DFT results

| Compound | Symmetry | System | Functional | Remark | Result |
|---|---|---|---|---|---|
| GaAlP2 | P3m1 | Zn substituting for Al, 1 in 9 | PBEsol | - | cell parameter a 3.835 angstrom; c-axis length 6.346 angstrom; mean dopant–neighbour distance over the 4 closest atoms 2.340 angstrom; relative change in volume per atom -0.367 % |
| BiInSe₃ | - | 2D slab, biaxially strained in-plane by -0.8% | r2SCAN | doubtful | EA 4.95 eV |
| rhombohedral Si₂CGe | R3m, no. 160 | - | PBEsol | - | V/N 14.8 Å^3/atom |
| tetragonal ZrGeTe | P4/nmm, no. 129 | Br_{Te}, 1 out of 8 | PBE | - | substitution energy E_sub -0.04 eV |
| δ-WN(112̄0) slab | - | 4.3 Å thin film | LDA | - | surface energy σ 2.43 J m⁻² |
| hexagonal NbMo₂CN₂ | P6̄m2, no. 187 | P_{C}, 1 out of 4 | PBEsol | - | substitution energy E_sub 0.96 eV |
| CsCl-type CoFe | - | Cr_{Fe}, 1 out of 16 | PBE | doubtful | N(E) within ~0.4 eV of EF 0.666 states/eV per atom |
| beta-tin Si | I4₁/amd, no. 141 | Hᵢ×, pure-element reservoirs, 32-atom supercell | r2SCAN | doubtful: it includes the strain energy of another functional's geometry | E_f 0.85 eV |
| hexagonal FeRh₂Ni(112̄0) slab | P6̄m2, no. 187 | 7.8 Å thin film | revPBE | doubtful: it includes the strain energy of another functional's geometry | surface energy σ 2.26 J m⁻² |
| orthorhombic ordered Ge₀.₅Sn₀.₅O₂ | Cmmm, no. 65 | P_{O} (next to 2 Ge and 1 Sn), 1 out of 16 | PBEsol | - | total spin moment ms of the cell 0.969 Bohr magnetons; largest on-site spin moment 0.382 Bohr magnetons |
| hexagonal TaSi₂(0001) slab | - | 6.6 Å thin film | vdW-DF-cx | - | N(E) within ~0.2 eV of EF 0.849 states/eV per atom |
| monoclinic ordered Cd₀.₇₅Zn₀.₂₅S₀.₅Se₀.₅(010) slab | Cm, no. 8 | 6.3 Å thin film | LDA | - | ionization potential 5.90 eV |